{"compound": "chromium trichloride", "system": "ultrathin sheet", "method": "revPBE", "electron affinity [eV]": 4.75}
{"compound": "black arsenic", "system": "ultrathin sheet, layer number N = 1", "method": "rev-vdW-DF2", "electron affinity [eV]": 4.08}
{"compound": "I3In2Tl", "system": "ultrathin sheet", "method": "DFT-LDA", "electron affinity [eV]": 2.83}
{"compound": "monoclinic Nb2S5Se5W3", "space_group": "Cm, #8", "system": "ultrathin sheet, layer number N = 1", "method": "r²SCAN", "remark": "doubtful", "electron affinity [eV]": 5.49}
{"compound": "epsilon-gallium(II) selenide", "system": "ultrathin sheet, 4 layers thick", "measured": "GaSe (phase not stated): electron affinity = 3.35 eV", "method": "HSE06@PBE", "electron affinity [eV]": 3.77}
{"compound": "monoclinic PtS4Sn", "space_group": "P2/m, #10", "system": "ultrathin sheet, 2 layers thick", "method": "GGA-PBEsol", "electron affinity [eV]": 4.94}
{"compound": "MgZnO2", "space_group": "P4/mmm", "system": "(110) surface, 10.7 Å film", "method": "GGA-PBEsol", "electron affinity [eV]": 3.51}
{"compound": "tetragonal O2PtZn", "space_group": "P4/nmm, #129", "system": "ultrathin sheet, layer number N = 1", "method": "HSE06@PBE", "electron affinity [eV]": 4.53}
{"compound": "rhombohedral Al2CTe(11-20) surface", "space_group": "R3m, #160", "system": "10.8 Å thick", "method": "DFT-LDA", "electron affinity [eV]": 4.07}
{"compound": "Hf2N2O", "space_group": "C2/c", "system": "(001) surface, 7.2 Å film", "method": "r²SCAN", "electron affinity [eV]": 3.87}
{"compound": "monoclinic Cd2S2SeZn(010) surface", "space_group": "Cm, #8", "system": "4.0 Å thick", "method": "DFT-LDA", "electron affinity [eV]": 3.94}
{"compound": "tetragonal hafnia(100) surface", "space_group": "P42/nmc, #137", "system": "3.6 Å thick", "measured": "HfO2 (phase not stated): electron affinity = 2.7 eV", "method": "GGA-PBEsol", "electron affinity [eV]": 2.26}